## BaPdPuS₃ [P2₁/m, #11]
r2SCAN results
electron effective mass along the b axis: 12 m₀
effective mass mn* for electrons 18° away from the a axis: 20 m₀
electron effective mass at 18° from c*: 31 m₀

## C₁₂H₁₂N₂O₇ [P2₁2₁2, #18]
r²SCAN+rVV10 results
me*[100]: 1.7 m₀
electron effective mass along the c axis: 2.1 m₀
electron effective mass along the b axis: 37 m₀

## BaAgAs [P-6m2, #187]
r²SCAN+rVV10 results
in-plane electron effective mass m*ab: 0.048 m₀
electron effective mass along the c axis: 0.35 m₀

## Cu₃InTiTe₄ [P2₁/m, #11]
r²SCAN+rVV10 results
me* at 20° from [10−1]: 0.48 m₀
me* at 10° from [101]: 0.70 m₀
electron effective mass along the b axis: 0.80 m₀

## CsCoInF₆ [Imma, #74]
r²SCAN+U results
electron effective mass along the b axis: 0.56 m₀
me*[100]: 0.62 m₀
electron effective mass along the c axis: 0.64 m₀

## Cs₂FeMoS₄ [Fddd, #70]
r²SCAN+rVV10 results
electron effective mass along the b axis: 1.4 m₀
me*[100]: 1.6 m₀
electron effective mass along the c axis: 17 m₀

## RbNaMgBr4 [P21/m]
r²SCAN+rVV10 results
electron effective mass along a direction 4° from [001]: 0.35 m₀
conduction-band effective mass 4° off the bc-plane normal: 0.36 m₀
electron effective mass along the b axis: 0.37 m₀

## LiAgMgF4 [Imma]
r2SCAN results
electron effective mass along the c axis: 0.63 m₀
electron effective mass along the b axis: 0.67 m₀
me*[100]: 0.72 m₀

## Tl₃LaY₂Te₆ [C2/m, #12]
r²SCAN+rVV10 results
me*[100]: 0.45 m₀
electron effective mass along the b axis: 0.61 m₀
conduction-band effective mass normal to the (001) plane: 3.0 m₀

## Al2AsS4 [P4/nnc]
r2SCAN results
in-plane electron effective mass m*ab: 2.1 m₀
electron effective mass along the c axis: 8.3 m₀

## Cs₃PmAc₂Te₆ [C2/m, #12]
r²SCAN+rVV10 results
electron effective mass along the b axis: 0.45 m₀
effective mass mn* for electrons 4° away from the a axis: 0.46 m₀
electron effective mass at 4° from c*: 0.63 m₀

## Cu₂NiSiO₅ [C2/m, #12]
r²SCAN+U results
effective mass mn* for electrons 10° away from the a axis: 10 m₀
electron effective mass at 10° from c*: 13 m₀
electron effective mass along the b axis: 35 m₀

## RbAuSe [Pmma, #51]
r²SCAN+rVV10 results
me*[100]: 0.15 m₀
electron effective mass along the b axis: 0.80 m₀
electron effective mass along the c axis: 1.2 m₀

## Li₄CoTiO₆ [C2, #5]
r²SCAN+U results
electron effective mass along the b axis: 3.3 m₀
conduction-band effective mass 10° off the bc-plane normal: 6.3 m₀
electron effective mass along a direction 10° from [001]: 10 m₀

## Li₄GdBiO₆ [C2, #5]
r2SCAN results
me* at 5° from [10−1]: 0.86 m₀
effective electron mass m*e (⊥ to that direction): 0.53 m₀

## Li₂CaMoCl₈ [P-1, #2]
r²SCAN+U+rVV10 results
conduction-band effective mass 5° off the bc-plane normal: 2.8 m₀
effective electron mass along a direction 4° from [010]: 11 m₀

## AgBiF₄ [I4₁/amd, #141]
r2SCAN results
in-plane electron effective mass m*ab: 0.87 m₀
electron effective mass along the c axis: 13 m₀

## C₁₃H₁₃N₃O [Pc, #7]
r²SCAN+rVV10 results
electron effective mass at 18° from c*: 5.0 m₀
effective mass mn* for electrons 18° away from the a axis: 8.8 m₀

## KNaCuBr₃ [P2₁/m, #11]
r²SCAN+rVV10 results
electron effective mass along the b axis: 0.36 m₀
me* at 7° from [101]: 0.54 m₀
me* at 5° from [10−1]: 0.57 m₀

## CaNb(PO₄)₂ [C2/m, #12]
r2SCAN results
electron effective mass along the b axis: 4.6 m₀
conduction-band effective mass 3° off the bc-plane normal: 5.6 m₀
electron effective mass along a direction 3° from [001]: 18 m₀

## Sr₄Se₃S [P2/c, #13]
r²SCAN+rVV10 results
me* at 5° from [101]: 0.39 m₀
effective electron mass m*e (⊥ to that direction): 0.40 m₀

## GeAs₂O₇ [P-1, #2]
r2SCAN results
me* at 13° from [1−1−1]: 0.43 m₀
conduction-band effective mass 21° off the bc-plane normal: 0.45 m₀
me* at 11° from [11−1]: 0.49 m₀

## Zn(NH₃)CO₃ [Pna2₁, #33]
r²SCAN+rVV10 results
me*[100]: 0.53 m₀
electron effective mass along the c axis: 0.67 m₀
electron effective mass along the b axis: 0.67 m₀

## VP₄O₁₂ [C2/c, #15]
r²SCAN+U results
effective mass mn* for electrons 6° away from the a axis: 46 m₀